First-principles data

| compound | case | functional | remark | q_Bader(attacked Al) [e] | AIM charge on the departing nitrogen atom [e] |
|---|---|---|---|---|---|
| amorphous AlN | reaction Al-N + HBr → Al-Br + H-N of one molecule with one Al-N bond, at one 1.86 Å bond picked for a low transition state, with the attacked Al bonded to 4 N, and the leaving N to 4 Al at angles of 86°, 107° and 162° to the bond, before the molecule comes | r2SCAN+rVV10 | a learned potential made the glass | 2.39 | -2.41 |